{"formula": "MgBeZnTe3", "sg": "P3m1", "case": "neutral Be-on-Zn antisite, 24-atom cell, from the pure elements", "xc": "PET-OMAD-S+D3(BJ) (machine-learned potential)", "formation energy E_f [eV]": 0.12}
{"formula": "Mo₂Ti₃", "sg": "R-3m, rhombohedral", "xc": "MACE-MPA-0 (machine-learned potential)", "remark": "without LO-TO splitting", "ω_max(Γ) [1/cm]": 224}
{"formula": "CdNaO₂Rb", "sg": "C2/c, monoclinic", "case": "(001)-oriented surface, slab thickness = 7.2 Å", "xc": "DFT (LDA)", "E_vac − E_VBM [eV]": 3.92}
{"formula": "Bi₃InS₆", "sg": "Cm, monoclinic", "case": "Si-on-Bi substitution (Si_{Bi}) (site 3 of 3), substituted fraction x = 1/9", "xc": "rVV10", "remark": "doubtful", "net magnetic moment of the simulation cell (spin only) [μ_B]": 0.375, "largest atomic spin magnetic moment [μ_B]": 0.040}
{"formula": "CeS₄Sn", "sg": "P4/mmm, tetragonal", "xc": "DFT-HSE06", "calculated bandgap [eV]": 0.00}
{"formula": "FeNi₅Pd₂", "sg": "I4/mmm, tetragonal", "xc": "DFT-PBEsol", "net magnetization [μ_B/atom]": 0.80}
{"formula": "Br₂I₄NbRb₂", "sg": "C2/m, monoclinic", "xc": "PET-OMAD-S (machine-learned potential)", "E_form [eV per atom]": -1.18}
{"formula": "InPd", "sg": "C2/m, monoclinic", "case": "(100)-oriented surface, slab thickness = 12.2 Å", "xc": "DFT-PBEsol", "workfunction [eV]": 4.30}
{"formula": "Ge₂Na₂Se₆Zn", "sg": "Fmmm, orthorhombic", "case": "As-on-Se substitution (As_{Se}) (2-fold site), substituted fraction x = 1/24", "xc": "PBEsol+D3", "remark": "doubtful: it includes the strain energy of another functional's geometry", "energy of substitution [eV]": 1.67}
{"formula": "ordered GaP₀.₂Sb₀.₈", "sg": "I-4, tetragonal", "case": "Sn-on-Ga substitution (Sn_{Ga}) (next to 4 Sb), substituted fraction x = 1/20", "xc": "DFT-PBEsol", "remark": "doubtful", "energy of substitution [eV]": 0.69}
{"formula": "Ga5PAs4", "sg": "I-4m2", "case": "(100) surface, 6.0 Å film", "xc": "DFT-PBEsol", "γ_surf [J/m^2]": 0.77}
{"formula": "BaIr₈P₄", "sg": "I4/m, tetragonal", "xc": "PET-OMat-S (machine-learned potential)", "lowest optical phonon frequency at Γ (imaginary shown as negative) [1/cm]": 63.20}
{"formula": "InNbTi₂", "sg": "Cmcm, orthorhombic", "xc": "PET-OMat-S (machine-learned potential)", "lowest optical phonon frequency at Γ (imaginary shown as negative) [1/cm]": 83.24}
{"formula": "AuCa₄N₂Sn", "sg": "Amm2, orthorhombic", "xc": "r2SCAN+D3(BJ)", "average volume per atom [Å^3/atom]": 20.5}
{"formula": "Cd₂HgTe₃", "sg": "P-4m2, tetragonal", "case": "neutral Te vacancy (V_{Te}) (site 2 of 3), 24-atom cell, μi = μi(pure element)", "xc": "PET-OMat-S (machine-learned potential)", "formation energy E_f [eV]": 1.26}
{"formula": "Al₂IrMg₄Pt", "sg": "P-6m2, hexagonal", "case": "Ag-on-Pt substitution (Ag_{Pt}), substituted fraction x = 1/4", "xc": "HSE12", "density of electronic states g(E) within roughly 0.4 eV on either side of the Fermi level [states/eV per atom]": 0.319}
{"formula": "Cl₆KLiMn", "sg": "P312, trigonal", "case": "neutral interstitial Cl (Clᵢ), 27-atom supercell", "xc": "DFT-r2SCAN", "maximum atomic displacement in the host lattice [Å]": 0.227}
{"formula": "Mo₂Nb₅Ti₅", "sg": "C2/m, monoclinic", "case": "neutral Ti vacancy (V_{Ti}) (next to 3 Mo, 8 Nb and 3 Ti), 36-atom cell, μi = μi(pure element)", "xc": "DFT-HSE06", "remark": "doubtful: it includes the strain energy of another functional's geometry", "formation energy E_f [eV]": 2.47}
{"formula": "CuIn₂La", "case": "(001)-cut slab, around 11 Å in thickness, indices relative to the ordered structure's axes, outermost In exchanged for Ga", "xc": "DFT-HSE06", "density of electronic states g(E) within roughly 0.2 eV on either side of the Fermi level [states/eV per atom]": 0.579}
{"formula": "AsPSb₂Zr₄", "sg": "P-3m1, trigonal", "case": "(11-20)-oriented surface, slab thickness = 7.7 Å", "xc": "DFT-r2SCAN", "workfunction [eV]": 4.00}
{"formula": "CaO₆V₂", "sg": "C2/c, monoclinic", "case": "(001)-oriented surface, slab thickness = 11.1 Å", "xc": "HISS", "calculated lowest direct bandgap [eV]": 4.982}
{"formula": "Ti4AuC2As", "sg": "P-6m2", "xc": "DFT-PBEsol", "remark": "without LO-TO splitting", "ω_max(Γ) [1/cm]": 622}
{"formula": "AuBaSn", "sg": "P6₃/mmc, hexagonal", "xc": "OFR2", "density of electronic states g(E) within roughly 0.4 eV on either side of the Fermi level [states/eV per atom]": 0.810}
{"formula": "Nb2Te3", "sg": "C2/m", "xc": "DFT-PBEsol", "minimum interatomic distance [Å]": 2.748}
{"formula": "PtSbYb", "sg": "F-43m, cubic", "case": "(110)-oriented surface, slab thickness = 6.9 Å", "xc": "PET-OMat-S (machine-learned potential)", "γ_surf [J/m^2]": 1.10}
{"formula": "MnRh₂Ti", "sg": "P4/mmm, tetragonal", "case": "(110)-oriented surface, slab thickness = 4.3 Å", "xc": "PBEsol+DMFT", "long-time d-shell moment in the paramagnet (maximum over sites) [μ_B]": 4.007, "largest equal-time local magnetic moment of any d shell [μ_B]": 4.096}
{"formula": "NaO₂Y", "sg": "C2/c, monoclinic", "case": "neutral Li interstitial (Liᵢ), 32-atom cell, μi = μi(pure element)", "xc": "DFT-PBEsol", "formation energy E_f [eV]": 2.42}
{"formula": "RbAuS2", "sg": "Cmcm", "case": "(100) surface, 14.2 Å film", "xc": "DFT-PBEsol", "E_vac − E_VBM [eV]": 4.38}
{"formula": "F₁₁Hf₂NaV", "sg": "C2/m, monoclinic", "case": "Br-on-F substitution (Br_{F}) (site 1 of 5), substituted fraction x = 1/22", "xc": "PBEsol+DMFT", "long-time d-shell moment in the paramagnet (maximum over sites) [μ_B]": 2.967, "largest equal-time local magnetic moment of any d shell [μ_B]": 2.999}
{"formula": "AlC₂Ta₂Zr₃", "sg": "P3m1, trigonal", "case": "neutral Zr vacancy (V_{Zr}) (site 2 of 3), 32-atom cell, μi = μi(pure element)", "xc": "PET-OMat-S (machine-learned potential)", "formation energy E_f [eV]": 4.83}
{"formula": "GeTi", "sg": "Cmcm, orthorhombic", "case": "(001)-oriented surface, slab thickness = 16.5 Å", "xc": "GAM", "calculated bandgap [eV]": 0.00}
{"formula": "AlIr₃Rh₃Ti", "sg": "Fmmm, orthorhombic", "xc": "DFT (LDA)", "remark": "doubtful: it includes the strain energy of another functional's geometry", "enthalpy of mixing ΔH_mix from the Pmmm end members Ir₃Rh₃Al₂ and Ir₃Rh₃Ti₂ [meV atom⁻¹]": -13.18}